DFT results

[r2SCAN meta-GGA] Sr2FeO3 (space group Immm): formation energy = -2.5 eV per atom
[TASK] Sc₄PS₄ (space group I4/m), neutral scandium vacancy (V(Sc)), 36-atom cell: DOS within ~0.4 eV of E_F = 0.157 states/eV per atom
[rVV10] CuS₂C₂O₆F₆ (space group P-1), isolated sheet, 2 layers (remark: doubtful): electron effective mass m* = 2.72 m₀
[DFT (PBEsol)] SrMn₂SiGe (space group Cmcm) (remark: doubtful: it relaxed to a cell whose proportions differ from the given one's by over 8%): net magnetization = 0.8 μ_B/atom
[DFT (PBEsol)] La₂Pd₄Ga₃Si (space group C222): DOS within ~0.4 eV of E_F = 0.600 states/eV per atom
[DFT-LDA] Zr3Ni (space group Cmcm), (100) surface, 8.0 Å film: work function Φ = 3.6 eV
[HSE06 hybrid DFT] Ru2PtNiAl4 (space group P4mm), (110) surface, 4.3 Å film: calculated electronic band gap = 0.0 eV
[r2SCAN meta-GGA] Nb₈Co (space group I4/mmm): DOS within ~0.2 eV of E_F = 0.886 states/eV per atom, G_VRH = 48.09 GPa, Hill-averaged Young's modulus = 132.7 GPa, C11 = 276.7 GPa, C12 = 146.7 GPa, C13 = 134.3 GPa
[HSEsol] MgNb₂Ir₂ (100) surface (space group P4/mbm), 11.5 Å film: DOS within ~0.2 eV of E_F = 0.646 states/eV per atom
[r2SCAN meta-GGA] RhCo₂Ni₂Al₅ (space group P4/mmm): formation energy = -0.7 eV per atom
[HSE06 hybrid DFT] AgCuHgGeTe₄ (space group I-4), antimony substitutional on germanium (Sb(Ge)), 1 in 4: substitution energy E_sub = 0.8 eV
[rev-vdW-DF2] CaCuBi (space group P4/nmm), antimony substitutional on bismuth (Sb(Bi)), 1 in 8 (remark: doubtful: it includes the strain energy of another functional's geometry): substitution energy E_sub = -0.5 eV
[PET-OMat-S (machine-learned potential)] V2MoSi (space group P42/mmc), neutral Mo vacancy, 32-atom cell, from the pure elements: formation energy = 2.3 eV
[SCAN+rVV10] Ir₄Rh₅ (space group I4/mmm), neutral interstitial oxygen atom (Oᵢ), 27-atom cell: DOS within ~0.4 eV of E_F = 1.159 states/eV per atom
[HSE06 hybrid DFT] ordered In₀.₄Ga₀.₆N (space group Imm2), neutral gallium antisite on the indium site (Ga(In)), 30-atom cell: mean radial displacement of the defect's first coordination shell (positive outward) = -0.150 angstrom, largest atomic shift in the host crystal = 0.161 angstrom
[HSE06 hybrid DFT] AuCuSn2 (space group P-1), As substituting for Sn (site 3 of 3), 1 in 12: DOS within ~0.4 eV of E_F = 0.322 states/eV per atom
[OFR2] face-centered cubic Pd, silicon at a substitutional site (Si(Pd)), 1 in 27 (remark: doubtful: it includes the strain energy of another functional's geometry): substitution energy E_sub = -1.9 eV
[SevenNet-l3i5 (machine-learned potential)] BaAg₂GeSe₃S (space group Cm): formation energy = -0.7 eV per atom
[HSE06 hybrid DFT] Ag4Br3I (space group I-42m), neutral Br-on-I antisite, 32-atom cell, from the pure elements (remark: doubtful: it includes the strain energy of another functional's geometry): formation energy = -0.2 eV
[r²SCAN+SOC] CuSn2 (space group Pnma): formation energy = 0.1 eV per atom
[r²SCAN+SOC] Pd₆ZnBi (space group P4/mmm): DOS within ~0.4 eV of E_F = 0.651 states/eV per atom
[SCAN+rVV10] AgH₃NBr (space group P2₁/m), carbon substitutional on nitrogen (C(N)), 1 in 12 (remark: doubtful: it includes the strain energy of another functional's geometry): substitution energy E_sub = 2.7 eV
[r²SCAN+D3(BJ)-ATM+SOC] BaCa₂P₂ (10-11) surface (space group P-3m1), 14.5 Å film: E_vac − E_CBM = 1.6 eV
[r2SCAN meta-GGA] ordered Hf₀.₅Zr₁.₅NbVN₄ (space group P1): formation energy = -1.5 eV per atom
[PBEsol+U] Mg3HgSe4 (space group Pmn21), Bi substituting for Hg, 1 in 4: total spin moment per cell = 0.927 μ_B, highest spin moment of any atom = 0.274 μ_B
[DFT (PBEsol)] Ag₉Cu (space group P4/mmm): B_0 = 123 GPa
[r2SCAN meta-GGA] Al₆AsN₅ (space group P31m): atomic volume = 12 Å³ per atom
[DFT (PBEsol)] MnFe₇ (space group I4/mmm), cadmium substitutional on manganese (Cd(Mn)), 1 in 4: DOS within ~0.4 eV of E_F = 1.054 states/eV per atom, spin polarisation near the Fermi level = 29.80 %, total spin moment per cell = 61.51 μ_B, highest spin moment of any atom = 2.385 μ_B
[r2SCAN meta-GGA] Mg₃Pd₁₂Al (space group P4/mmm), neutral palladium vacancy (V(Pd)) (site 5 of 5), 32-atom cell, from the pure elements: formation energy = 1.1 eV
[PET-OMat-S (machine-learned potential)] Mo₂Ru₅ (space group R-3m): lowest optical-branch frequency at the BZ center (negative for an imaginary mode) = 59.90 1/cm
[DFT (PBEsol)] TiNb₂Ru₆Al₃ (space group Immm): Θ_D (elastic) = 492.5 K
[r2SCAN meta-GGA] W₂As₃ (space group C2/m), lithium substitutional on tungsten (Li(W)) (6-fold site), 1 in 12: DOS within ~0.4 eV of E_F = 0.337 states/eV per atom